Calculated properties

## AlH(CH3) adsorbed on Al-terminated RuAl(100) precovered with 2.5 acac per nm², 1.61 nm² cell, acac: acetylacetonate
rev-vdW-DF2 results
net atoms-in-molecules (AIM) charge of the adsorbate: 0.50 e
work function change upon adsorption, ΔΦ: -0.01 eV
maximum harmonic vibrational wavenumber of the adsorbate: 3035 1/cm

## HfO2 (Pca21), La on Hf's site next to interstitial H, charge -1, spin 1/2, about C1 symmetry, nucleus: Hf with 7 O at 2.02 to 2.26 Å, 4.28 Å from the atom with the most spin
r2SCAN on HSE06 geometries results
remark: this charge is never the stable one; the electron may be partly the host's own
site spin magnetisation (Voronoi-cell integration): 0.007 electrons

## Al3Sc (Pm-3m), Pd on Al's site at the coherent twin boundary on (111), a mirror twin, relative to its site in the bulk
r2SCAN (VASP) results
remark: not checked against measurements
E_seg (0.0 Å from the fault midplane, coordinated by 8 Al + 4 Sc): -0.129 eV
E_seg (2.3 Å from the fault midplane, coordinated by 8 Al + 4 Sc): 0.090 eV
E_seg (4.7 Å from the fault midplane, coordinated by 8 Al + 4 Sc): 0.000 eV

## the gas-phase reaction IrCp(CO)(NCMe) → IrCp(CO) + MeCN, NCMe: acetonitrile
a collision-limit estimate on r2SCAN-D4//PBE0-D3(BJ) results
remark: not checked against measurements; a ground state's spin is unsure
upper bound on log10(k∞/s⁻¹) at 200 °C: 0.8